Calculated properties

Task: estimate the DFT-HSE06 result for Zn4Be6Ge3Si7N20 (P21).
Answer: average volume per atom 9.4 A^3/atom

Task: estimate the DFT-r2SCAN result for W9FeAl (P4/nmm).
Answer: shear modulus 149 GPa and E 377 GPa

Task: estimate the DFT-r2SCAN result for LiMg2Cu3 (P63/mmc).
Answer: enthalpy of formation -0.10 eV/atom

Task: estimate the DFT-r2SCAN result for the (10-10) Ni2PtGa3 surface (P6/mmm) (no spin).
Answer: WF 4.27 eV

Task: estimate the DFT-r2SCAN result for Be32NiTe32 (R3m).
Answer: enthalpy of formation -0.43 eV/atom

Task: estimate the DFT-r2SCAN result for TiTa2Nb2Ni14Te (I-4m2).
Answer: enthalpy of formation -0.33 eV/atom

Q: What does DFT-r2SCAN give for Zr2Ru3OsSi2 (R3m)?
A: The net spin moment is 0.00 μ_B/atom.

Q: What does DFT-r2SCAN give for Li12CH16 (I-43m)?
A: The net spin moment is 0.00 μ_B/atom.

Q: What does r2SCAN+D4 give for Cd2FeRu(P2O7)2 (P-1)?
A: The enthalpy of formation is -1.99 eV/atom.

Task: estimate the DFT-HSE06 result for HP-Bi2O3.
Answer: calculated bandgap energy 2.73 eV
Measurements on Bi2O3 (α, monoclinic, P21/c) find a band gap of 2.85 eV.

Task: estimate the DFT-HSE06 result for BeGeN2 (Pmc21).
Answer: net spin moment 0.00 μ_B/atom

Q: What does DFT-PBEsol give for SnSiO4 (Cmcm)?
A: The average volume per atom is 11.8 A^3/atom.

Task: estimate the DFT-r2SCAN result for BaYAgSeS2 (P21/m) (elements: metals).
Answer: lowest antisite pair formation energy 2.03 eV

Q: What does r2SCAN+rVV10 give for Li3TaTe4 (I-42m)?
A: The density is 4.69 g/cc and the atomization energy per atom is 3.60 eV/atom.

Q: What does the study of a defect (r2SCAN, against HSE06's band edges) give for the Na_{Mg} defect in Mg26SiTe27 (R3m)?
A: The dopant formation energy ΔEf at EF = E_VBM + Eg/2 is 0.01 eV.

Q: What does DFT-r2SCAN give for the (11-24) Ba3SrRu2O9 surface (P63/mmc)?
A: The surface energy per unit area is 1.01 J m⁻².